Computed values

In-Ga-Zn oxide (amorphous, 1:1:2 metal atomic ratio), O atom (bonded to 2 In and 2 Zn; to 1 In and 2 Zn without the defect; 3.28 Å from the defect) at an O vacancy (charge +2; the missing O was bonded to 1 In, 1 Ga and 2 Zn; nearest metals Zn at 1.8 Å, In at 2.3 Å, Zn at 2.5 Å, Zn at 3.0 Å and Ga at 3.1 Å) by DFT (r2SCAN) (remark: such values missed their lab check; a learned potential made the glass; includes a lasting rearrangement of the glass) -> quadrupole coupling C_Q of ¹⁷O 1.95 MHz, field-gradient asymmetry η 0.77
monoclinic hafnia, substitutional Nb on the Hf site (NbHf), net spin 1 μB at charge 0 and 2 μB at charge -1 by DFT (r2SCAN) (remark: such values missed their lab check) -> relaxation energy (charge 0, from the geometry of charge -1) 0.83 eV, Huang Rhys factor (charge 0, from the geometry of charge -1) 15, effective phonon energy (charge 0, along the 0/-1 configuration coordinate) 48 meV, relaxation energy (charge -1, from the geometry of charge 0) 0.77 eV, Huang Rhys factor (charge -1, from the geometry of charge 0) 14, effective phonon energy (charge -1, along the 0/-1 configuration coordinate) 46 meV
(2×1)-reconstructed Si(100) surface with each dimer atom capped by one H, C atom (in C3H9Si; bonded to 3 H and Si; one of 3 alike) of the adsorbed product of the step Si-H* + SiMe3(NMe2) → Si-SiMe3* + HNMe2, coverage 0.85 per nm² by HSE06 ΔSCF on r2SCAN+rVV10 geometries (remark: its lab check passed, but had no case like this; the product may have lower forms) -> core-level C 1s binding energy (from the vacuum level of the adsorbate-free surface, calibrated to one measured line) 288.68 eV
free-standing Al2O3(100) (θ parent phase, C2/m, thickness of 6 cation layers), indexed on a 11.8 × 2.9 × 5.6 Å cell, 2×1 cell, with 1 NH3 taken up on each face per 33 Å² cell by one-shot HSE06 on r2SCAN+rVV10 orbitals and geometries (remark: not checked against measurements) -> surface energy (mean of both faces, relative to the crystal and free NH3 at 0 K) 0.3 J/m2, energy relative to the bulk α (corundum, R-3c) phase and free NH3 at 0 K 100.9 meV per cation, energy of the crystal that it was cut from relative to the bulk α (corundum, R-3c) phase 45.1 meV per cation, energy change from the bare film (per NH3 taken up, negative if favorable) -0.705 eV
splitting of the silicon model compound SiH2(OH)-Si(OH)3 at the Si-Si bond by HF in water, 3 further explicit waters, etchant at 1 mol/L, associative path by B3LYP-D4/C-PCM (remark: this method missed its lab check) -> Gibbs energy rise at 25 °C (between the two points that set ωB97M-V's barrier) 92.3 kJ/mol
amorphous SiC:H with a hydrogen content of 42 at.% (simulation cell Si40C44H60), reaction Si-H + NH3 → Si-NH2 + H2 of one molecule with one Si-H bond, lowest found in a search over such bonds by PBE0-D3(BJ) on r2SCAN+rVV10 geometries (remark: the same calculation in r2SCAN+rVV10 missed its lab check on reaction energies; the glass is a bond-switching model) -> reaction energy (from the free gas and the empty glass, with the by-product removed to the gas, negative if favourable) -0.39 eV
amorphous In-Ga-Zn oxide (In:Ga:Zn = 4:1:1), O atom (bonded to 2 In, 1 Ga and 1 Zn; 2.83 Å from the defect) at interstitial H (charge -1; as a hydroxyl; nearest metals Zn at 2.3 Å, In at 2.5 Å, In at 2.6 Å, In at 2.6 Å and In at 2.8 Å) by DFT (r2SCAN) (remark: such values missed their lab check; a learned potential made the glass; it may ionize in a larger cell; metals trap two of the electrons, and in HSE06 such forms are almost never as stable as charge +1) -> quadrupole coupling C_Q of ¹⁷O -2.55 MHz, field-gradient asymmetry η 0.31
gas-phase reaction GaH2(NHMe) → GaH3 + HN=CH2 by r2SCAN-D4//PBE0-D3(BJ) (remark: not checked against measurements; the saddle lies below the separated products) -> activation enthalpy at 298 K (one step) 144.7 kJ/mol
gaseous P(tBu)Cl2, name: (tert-butyl)dichlorophosphine by ωB97M-V without VV10//ωB97X-D3(BJ) (remark: not checked against measurements) -> mean static electronic polarizability 15.5 Å³
antipolar Pbca HfO2 co-doped with 3.12% Al and 3.12% Gd on the cation sublattice and charge-compensated by 1.56% vacancies on the O sublattice, stress-free, one quasi-random Hf30AlGdO63 cell by r2SCAN+rVV10 -> effective coordination number of O 3.4, mean bond length of O 2.122 Å
gas-phase negative ion formation via e⁻ + NClBr2 → NBr2 + Cl⁻ by ωB97M-V//ωB97X-D3(BJ) (remark: not checked against measurements) -> thermochemical threshold energy at 0 K -1.95 eV
atomic Cl adsorbed on hydroxylated tetragonal SrTiO3(001), SrO-ended, with 3.3 OH that bridge two Sr and 3.3 lattice OH per nm², coverage 0.83 per nm² by ωB97M-V//r2SCAN+rVV10 (remark: not checked against measurements; the real surface's reconstruction is left out; the surface is metastable, as it has a lower form; a bond of the surface opens) -> adsorption energy (negative if bound) -1.41 eV, adsorption energy (against half a free Cl2 molecule) -0.16 eV
gas-phase reaction InI3 + H2S → InI2(SH) + HI by CCSD(T)//PBE0-D3(BJ) (remark: not checked against measurements; the saddle lies below the separated products; the barrier from the reactants' complex may be much higher) -> activation enthalpy at 298 K (one step, from separated reactants) 35.3 kJ/mol
Ta (tantalum metal) (Im-3m), substitutional Ni (NiTa) by DFT (r2SCAN) (remark: the same calculation in PBEsol missed its lab check) -> relaxation volume -7.4 Å³, slope of the formation energy with tensile biaxial strain in the (110) plane 90 meV/%, slope of the formation energy with tensile strain under uniaxial stress along [100] 23 meV/%
non-crystalline InGaZnO4 formed by cooling at 270 kelvin per picosecond, Zn atom (bonded to 4 O; 3.19 Å from the defect) (the higher in coupling of 2 such) at an O vacancy holding two H (charge +2; as one H on metal and a hydroxyl; the missing O was bonded to 3 Zn; nearest metals Zn at 1.8 Å, Zn at 2.2 Å, Zn at 2.5 Å, Zn at 3.2 Å and In at 3.7 Å) by LAK on r2SCAN geometries (remark: such values missed their lab check; a learned potential made the glass) -> quadrupole coupling C_Q of ⁶⁷Zn 25.6 MHz
α-quartz silicon dioxide, substitutional B on the Si site paired with substitutional Sn on the Si site (BSi–SnSi), charge 0, spin 1/2, about C1 symmetry by hybrid DFT (HSE06) -> net spin on all the B atoms -0.02 electrons, net spin on all the O atoms 1.02 electrons, net spin on all the Si atoms 0.00 electrons, net spin on all the Sn atoms 0.00 electrons
the reaction CH3C(CH2)OH* → CH3C(CH)OH* + H* on Ni/Si-terminated NiSi(111) by r2SCAN+rVV10//rev-vdW-DF2 (remark: not checked against measurements) -> reaction energy (each species adsorbed separately) -0.05 eV
gas-phase reaction ZnMe(NHEt) → ZnMe + NHEt by a collision-limit estimate on ωB97M(2)//PBE0-D3(BJ) (remark: not checked against measurements) -> log10 of an upper bound on the high-pressure rate constant in s⁻¹ (200 °C) -18.5, log10 of an upper bound on the high-pressure rate constant in s⁻¹ (300 °C) -12.1, log10 of an upper bound on the high-pressure rate constant in s⁻¹ (400 °C) -7.6
tungstenite (tungsten disulphide) (P6_3/mmc), substitutional F on the S site (FS) by r2SCAN+rVV10 -> Bader charge of the F atom (defect charge +1) -0.71 e, Bader charge of the F atom (defect charge 0) -0.73 e, Bader charge of the F atom (defect charge -1) -0.74 e
gaseous SnCl2(NMe3)⁻, doublet, in loosely held pieces, anion of: dichloro(trimethylamine)tin by ωB97X-D3(BJ) -> zero-point energy 3.357 eV
wurtzite aluminum nitride (P6_3mc), substitutional H on the N site (HN), neutral, H relaxed off the site, like an interstitial beside a vacancy, 1e20 defects/cm³ by HSE06 (partly with r2SCAN force constants) + T-matrix and Boltzmann transport (remark: the same calculation in r2SCAN missed its lab check) -> lattice thermal conductivity at 300 K (perpendicular to c) 132 W/(m K), lattice thermal conductivity at 300 K (along c) 133 W/(m K)
initially bare monoclinic ZrO2(-111), after adsorbing 0.8 HBr per nm², 1.33 nm² cell by r2SCAN+rVV10 -> shift of the vacuum level from the unmodified surface (against the potential deep in the slab) 0.18 eV
dissociation of adsorbed MoO(C6H6) into adsorbed Mo(C6H6) and O on Mo(110) by r2SCAN+rVV10//rev-vdW-DF2 (remark: this method puts whole depositions too far uphill) -> reaction energy (each species adsorbed separately) -0.14 eV
ordered Ge0.25Si0.75 (P-4m2), substitutional Li on the Ge site (LiGe), an ordered alloy by DFT (r2SCAN) (remark: this charge state isn't settled; may be far off, from a poor partition) -> Bader charge of the Li atom (defect charge 0) 0.83 e, Bader charge of the Li atom (defect charge -1) 0.82 e